compound	symmetry	case	theory	result
MgHgSeTe	Pmm2	on the lattice of CdHgSeTe	HSEsol	calculated band gap 1.05 eV
intermetallic WIr3Ni4	I4/mmm	-	MACE-MPA-0 (machine-learned potential)	V/N 13.0 Å^3/atom
Cs4Pb2Cl4IBr3	Amm2	-	MACE-MPA-0 (machine-learned potential)	V/N 43.9 Å^3/atom
Sr2PI	R-3m	-	r2SCAN	C33 48.41 GPa; C44 18.49 GPa; isotropic Poisson ratio (VRH) 0.237; longitudinal sound velocity vl (polycrystalline) 3.814 km/s; shear sound speed (polycrystalline) 2.239 km/s; θD from elastic constants 226.3 K